First-principles data

r2SCAN+D3(BJ) run on In3TiGa5Sb9 (Cc), far pair finished: net magnetic moment of the simulation cell (spin only) = 2 Bohr magnetons, maximum local spin moment = 0.954 Bohr magnetons
BLYP run on Mn2Al5 (R-3m), V substituting for Mn, 1 in 8 (remark: doubtful) finished: net magnetic moment of the simulation cell (spin only) = 1.056 Bohr magnetons
HISS run on Cs₂NaVI₆ (No. 164), neutral Cs self-interstitial, 30-atom cell finished: net magnetic moment of the simulation cell (spin only) = 7 Bohr magnetons, maximum local spin moment = 2.788 Bohr magnetons
PBEsol run on MgTa₂N₄ (No. 63), neutral Ta monovacancy, 42-atom cell (remark: doubtful: the moment doesn't fit the electron count, so bands are partly filled on this k-mesh) finished: net magnetic moment of the simulation cell (spin only) = 2.104 Bohr magnetons, maximum local spin moment = 0.869 Bohr magnetons
r2SCAN+rVV10 run on CoI3 (C2/m), neutral I vacancy (site 1 of 2), 32-atom cell finished: net magnetic moment of the simulation cell (spin only) = 3 Bohr magnetons, maximum local spin moment = 1.461 Bohr magnetons
mBEEF run on GeS₂ (No. 122), Mn dopant on a Ge site, 1 in 10 finished: net magnetic moment of the simulation cell (spin only) = 3 Bohr magnetons, maximum local spin moment = 3.238 Bohr magnetons
PBEsol run on Rb3CrH6 (Fm-3m), Sr substituting for Rb (12-fold site), 1 in 12 (remark: doubtful) finished: net magnetic moment of the simulation cell (spin only) = 11 Bohr magnetons
vdW-DF-cx run on Ba5Nb4O15 (P-3m1), Re substituting for Nb (6-fold site), 1 in 4 (remark: doubtful: the moment doesn't fit the electron count, so bands are partly filled on this k-mesh) finished: net magnetic moment of the simulation cell (spin only) = 1.6 Bohr magnetons, maximum local spin moment = 0.936 Bohr magnetons
LDA run on orthorhombic MgSiN₂, B dopant on a Si site, 1 in 8 (remark: doubtful: the moment doesn't fit the electron count, so bands are partly filled on this k-mesh) finished: net magnetic moment of the simulation cell (spin only) = 0.865 Bohr magnetons, maximum local spin moment = 0.173 Bohr magnetons
r2SCAN run on Zn2SnSiN4 (I-4), Bi substituting for Sn, 1 in 5 finished: net magnetic moment of the simulation cell (spin only) = 0.994 Bohr magnetons, maximum local spin moment = 0.174 Bohr magnetons
PBEsol run on cubic perovskite KVF₃, Rb dopant on a K site, 1 in 8 (remark: not the ground state) finished: net magnetic moment of the simulation cell (spin only) = 24 Bohr magnetons, maximum local spin moment = 2.348 Bohr magnetons
r2SCAN+rVV10 run on FeF2 (Pa-3), Cu substituting for Fe, 1 in 16 finished: net magnetic moment of the simulation cell (spin only) = 61 Bohr magnetons, maximum local spin moment = 3.635 Bohr magnetons